DFT-r2SCAN predicts that HfZn3Ga3 in R-3m ((0001) plane strained biaxially by -1%) has a lattice parameter along the a axis of 5.448 Å, a unit-cell parameter c of 14.24 Å, a density ρ of 7.943 g/cc, a mean nearest-neighbour (NN) spacing of 2.724 Å, a distance from hafnium to the closest atom in its first coordination shell of 2.724 Å and a maximum distance from Hf to its first-shell neighbors of 2.848 Å.
mBEEF predicts that PtCuGaIn in F-43m has an enthalpy of formation of -0.26 eV/atom.
DFT-PBEsol predicts that RhPdO2 in R-3m (uniaxial strain ε = -2.4% along [0001]) has a volume of 11.8 Å³/atom.
HSE06+BSE predicts that Rb4F3Br in Pmmm (at the lattice parameters of Cs4F3Br) has a binding energy Eb of the lowest-energy direct exciton of 1.564 eV, an energy of the first bright exciton of 3.764 eV and a BSE refractive index at 589 nm of 1.579.